TaNiGe in Pnma, (001) surface, 3.6 Å film
functional: HSEsol
work function: 4.21 eV

MgHg₃Se₂Te₂ in No. 25, Sb(Se) defect (next to 4 Hg), 1 out of 8
functional: rev-vdW-DF2
remark: doubtful: it includes the strain energy of another functional's geometry
substitution energy: 1.14 eV

In₃Ga₂P₄As in No. 119, Si(As) defect, 1 out of 5
functional: HSE06
remark: doubtful: the moment doesn't fit the electron count, so bands are partly filled on this k-mesh
calculated widest gap near the Fermi level: 1.214 eV
calculated gap between filled and empty levels: 0.000 eV
net spin moment of the cell: 0.506 μB
largest spin moment on one atom: 0.102 μB

HfNb₃C₂N₂ in No. 8, (010)-oriented surface, 7.7-Å-thick slab
functional: optB88-vdW
calculated band gap: 0.00 eV

Mo-Pd compound MoPd₃ in No. 166, (10-10)-oriented surface, 7.9-Å-thick slab
functional: r2SCAN+rVV10+SOC
remark: doubtful: it includes the strain energy of another functional's geometry
surface energy: 2.40 J/m2

Ga₅AlN₃P₃ in No. 8, Hᵢ[0] defect, calculated in a cell of 36 atoms
functional: HSE06
calculated widest gap near the Fermi level: 0.866 eV
calculated gap between filled and empty levels: 0.000 eV

B₅N₄P in No. 44
functional: PBEsol
formation energy: -0.86 eV/atom

Ga₆Te₂Se₃S in No. 8
functional: r2SCAN+D3(BJ)
mean electron effective mass: 0.26 m_e

CsRbH₂Br₄ in No. 97
functional: PBEsol
mean electron effective mass: 0.35 m_e

hafnium zirconium tantalum nitride Hf₃Zr₄TaN₈ in No. 156, O(N) defect (site 3 of 8), with 4.17% oxygen
functional: PBEsol
density of states within about 0.4 eV of the Fermi level: 0.280 states/eV per atom

Pd-Ni-Cu-In compound PdNiCuIn₂ in No. 156, (11-20)-oriented surface, 4.3-Å-thick slab
functional: HSE06
remark: doubtful: it includes the strain energy of another functional's geometry
surface energy: 1.03 J/m2

thallium lead bromide TlPbBr₃ in No. 63
functional: r2SCAN+rVV10
remark: doubtful: it includes the strain energy of another functional's geometry
formation energy: -1.20 eV/atom

Sr2Ag2ZrS5 in C2/m
functional: HSE06
lattice constant a: 13.11 Å
lattice constant b: 3.891 Å
lattice constant c: 10.28 Å
density: 4.728 g/cm³
mean distance to the nearest neighbour: 2.634 Å
β of the conventional cell: 120.6 °

1T-TiSe₂, Si(Ti) defect, 1 out of 9
functional: r2SCAN+rVV10
density of states within about 0.4 eV of the Fermi level: 0.265 states/eV per atom

TiMo₂Si₅Ge in No. 5
functional: r2SCAN
density of states within about 0.4 eV of the Fermi level: 0.349 states/eV per atom
energy of mixing from TiMo2Ge6 and TiMo2Si6 in the C222 structure: 15.28 meV/atom

lithium lanthanum niobium oxide Li₃LaNb₄O₁₂ in No. 204, Ag(Li) defect, 1 out of 6
functional: r2SCAN+SOC
density of states within about 0.4 eV of the Fermi level: 0.200 states/eV per atom

Zr4CN3 in P-3m1, (11-20) surface, 8.0 Å film
functional: HSE06
remark: doubtful: it includes the strain energy of another functional's geometry
surface energy: 2.77 J/m2

Lu2Hf4C3N3 in P2/m
functional: r2SCAN
formation energy: -1.60 eV/atom

Sc3NbO in Pm-3m
functional: r2SCAN-L
density of states within about 0.4 eV of the Fermi level: 1.086 states/eV per atom

Rh-Ag-Zn compound RhAg₃Zn₄ in No. 123, (110)-oriented surface, 6.5-Å-thick slab
functional: PBEsol
surface energy: 1.26 J/m2

InGa₃Te₃Se in No. 156, As(Se) defect, 1 out of 4
functional: LDA
remark: doubtful
net spin moment of the cell: 0.001 μB
largest spin moment on one atom: 0.000 μB

CsNa2Li3Bi2 in P3m1
functional: PET-MAD-S 1.6+D3(BJ) (machine-learned potential)
volume: 31.4 Å³/atom

magnesium carbide Mg₂C₃ in No. 12, (010)-oriented surface, 11.6-Å-thick slab
functional: r2SCAN+rVV10
calculated band gap: 2.05 eV

HfRhPtIn in I-4m2, (100) surface, 4.2 Å film
functional: r2SCAN+SOC
density of states within about 0.2 eV of the Fermi level: 0.405 states/eV per atom